Computed values

SbSnPS6 (No. 146) by MACE-MPA-0 (machine-learned potential) -> atomic volume 22.2 Å³/atom
Cs2Rb2HgSb2 (R-3m), -1% biaxial strain in the (0001) plane by TASK -> calculated Eg (direct) 2.581 eV
EuLi2GeS4 (No. 121) by M05-2X -> magnetization M 0.88 μB per atom
In3Ag2Ni6Pd (No. 156), on the lattice of PdNi6Cu2In3 by DFT-PBEsol -> average nearest-neighbor distance 2.468 Å, mean Ag-site bond distance (CN = 14) 2.800 Å
In2Pb3O6 (No. 139) by vdW-DF-cx (remark: doubtful: it includes the strain energy of another functional's geometry) -> ΔHf -1.23 eV per atom
Sn2Mn2Ba (No. 139) by DFT-PBEsol -> atomic volume 24.4 Å³/atom
21R-silicon carbide (No. 160), +2.25% shear strain between [1-100] and [11-20] by GFN1-xTB (tight binding) -> orientationally averaged effective hole mass (harmonic average) 1.063 m₀; vs experimental value: unstrained SiC (alpha, wurtzite, P63mc): hole mass 1 m_e (300 K)
CuRuW (No. 107), -2% biaxial strain in the (110) plane by MACE-MPA-0 (machine-learned potential) -> atomic volume 13.4 Å³/atom